{"compound": "fluorinated bixbyite In2O3(111), with 10.1 F per nm²", "system": "surface In atom (bonded to 3 O and 4 F; 1.9 Å below the surface's top heavy atom)", "method": "HSE06 ΔSCF on r2SCAN+rVV10 geometries", "remark": "its lab check passed, but had no case like this; one of several forms of this termination", "indium 3d5/2 core-electron binding energy shift (ΔCEBE) from the same level in the substrate [eV]": 0.69}
{"compound": "CH3I adsorbed on Si-terminated TiSi(210) (axes b < c < a)", "method": "r2SCAN+rVV10//rev-vdW-DF2", "remark": "the same calculation in rev-vdW-DF2 missed its lab check", "binding energy to the surface (negative if bound) [eV]": -0.96, "formation energy relative to CH4(g), HI(g) and H2(g) [eV]": -0.23}
{"compound": "Si(100)-2×1 surface with one OH and one H per dimer and all OH groups aligned on one side of the row", "system": "reaction O-H* + InMe3 → O-InMe2* + CH4 (first ligand exchange), 1.18 nm² cell", "method": "HSE06-D3(BJ)//r2SCAN+rVV10 with a CCSD(T) cluster correction", "remark": "r2SCAN+rVV10 missed its lab check on barriers", "activation energy from the adsorbed state [eV]": 0.80, "barrier height measured from the separated reactants [eV]": -0.17, "reverse activation barrier Ea,r with respect to the adsorbed products [eV]": 1.86, "overall activation energy (maximum energy increase from any state to any later state, including desorption) [eV]": 0.80}
{"compound": "OH-terminated α-cristobalite SiO2(101) bearing 4.9 single Si–OH groups per square nanometer", "system": "C atom (in C4H11O2Si; bonded to 3 H and C) of the adsorbed product of the step O-Si(nPr)(OMe)2* + H2O → O-Si(nPr)(OH)(OMe)* + MeOH (earlier: Si(nPr)(OMe)3 binds at O-H and loses OMe as MeOH), coverage 0.61 per nm²", "method": "r2SCAN+rVV10", "remark": "the product may have lower forms", "C–H bond length [Å]": 1.09, "r(C-C) [Å]": 1.52, "z − z(top heavy atom of the adsorbate-free surface) [Å]": 1.4}
{"compound": "FE PbTiO3 (tetragonal, P4mm, (001) orientation) between the Ir-terminated faces of two IrAl(001) electrodes shorted together", "system": "16 cation planes thick, ending in TiO2 below and PbO above, CsCl-type IrAl strained to fit the film, abrupt single-domain model, polarized away from the top interface", "method": "r2SCAN+rVV10", "remark": "not checked against measurements; the electrode is strained by up to 8.3%", "perpendicular strain ε⊥ at the centre of the film, measured from bulk with the same in-plane lattice [%]": -1.5}
{"compound": "amorphous InGaZnO_x (In/Ga/Zn molar ratio 3/1/2)", "system": "O atom (bonded to 2 In and 2 Zn; 3.42 Å from the defect) at an O vacancy holding two H (charge +2; as one H on metal and a hydroxyl; the missing O was bonded to 1 In, 1 Ga and 2 Zn; nearest metals Zn at 1.7 Å, Ga at 2.0 Å, Zn at 2.1 Å, In at 3.0 Å and Ga at 3.4 Å)", "method": "DFT-r2SCAN", "remark": "such values missed their lab check; a learned potential made the glass; includes a lasting rearrangement of the glass", "¹⁷O NMR quadrupolar coupling parameter C_Q [MHz]": -1.84, "asymmetry parameter η of the electric field gradient tensor": 0.41}
{"compound": "amorphous In-Ga-Zn oxide (In:Ga:Zn = 5:1:6)", "system": "Zn atom (bonded to 5 O at 1.97 to 2.10 Å), defect-free, quenched sample 4", "method": "DFT-r2SCAN", "remark": "such values missed their lab check; a learned potential made the glass; the sign means little, as η is near 1", "electric quadrupole interaction constant C_Q(⁶⁷Zn) [MHz]": 21.5, "asymmetry parameter η of the electric field gradient tensor": 0.90}
{"compound": "adsorbed RuO3(OH) on Ru(10-11)", "method": "RPBE//rev-vdW-DF2", "remark": "the same calculation in rev-vdW-DF2 missed its lab check; a bond is so stretched that an adsorbate may be little more than its pieces", "formation energy referenced to solid Ru and gas-phase H2O and H2 [eV]": 1.26}